With hybrid DFT (HSE06), we obtain for Rb₃KZn₂SnPb in Pm a mixing enthalpy with respect to Pm Rb₃KZn₂Pb₂ and Pm Rb₃KZn₂Sn₂ of 0.464 meV atom⁻¹.